Computed values

Formula  Space group  System  Method  Remark  Energy of substitution [eV]
SnGe2STe2  P3m1  aluminum substitutional on germanium (Al_Ge) (next to 3 S and 3 Te), 1/8 substitution  HSE06  doubtful: it includes the strain energy of another functional's geometry  -0.33
tetragonal lead titanate  P4mm  phosphorus substitutional on lead (P_Pb), 1/8 substitution  r²SCAN+rVV10  doubtful: it includes the strain energy of another functional's geometry  1.54
InYSe3  P3m1  tellurium substitutional on selenium (Te_Se) (next to 1 In), 1/27 substitution  N12  doubtful: it includes the strain energy of another functional's geometry  0.77
Ga2Ni2Sr  Cmme  cobalt substitutional on nickel (Co_Ni) (5-fold site), 1/12 substitution  PBEsol  -  0.60